Formula; Space group; System; Functional; Remark; Result
HfB₂; P6/mmm; Ni diffusion via vacancies, on the Hf sublattice, in a pair with one Hf vacancy; DFT (r2SCAN); -; "Bader charge on Ni in the most stable configuration 0.27 e; magnetic moment of Ni in the lowest-energy state 0 Bohr magnetons; ΔV_rel (ground state) -4.6 Å3; shortest Ni-B distance in the lowest-energy state 2.12 Å"
NbSi₂; P6₂22; Ni diffusion via vacancies, on the Si sublattice, in a pair with one Si vacancy; DFT (r2SCAN); -; "Bader charge on Ni in the most stable configuration -0.30 e; magnetic moment of Ni in the lowest-energy state 0 Bohr magnetons; ΔV_rel (ground state) -2.5 Å3; shortest Ni-Si distance in the lowest-energy state 2.48 Å; shortest Ni-Nb distance in the lowest-energy state 2.55 Å"
TaN; P-62m; Ni diffusion via vacancies, on the Ta sublattice, in a pair with one Ta vacancy; DFT (r2SCAN); -; "Bader charge on Ni in the most stable configuration 0.42 e; magnetic moment of Ni in the lowest-energy state 1.07 Bohr magnetons; ΔV_rel (ground state) -5.6 Å3; shortest Ni-N distance in the lowest-energy state 2.04 Å; shortest Ni-Ta distance in the lowest-energy state 2.55 Å"
additional nickel atom in the amorphous HfAl₂O₅ matrix; -; charge state +2, averaged over the lowest-energy site in each cell; DFT (r2SCAN); a learned potential made the glass; "Bader charge of Ni 1.24 e; net magnetic moment (spin) 2 Bohr magnetons"